First-principles data

HISS run on InAl2NSb2 in Cm finished: calculated band gap = 0.00 eV